Simulation summary

We ran PBE on NbTa5O15 (space group P1) (remark: doubtful: it includes the strain energy of another functional's geometry) and found that its energy of mixing from Ta2O5 and Nb2O5 in the Cm structure is 2.075 meV/atom.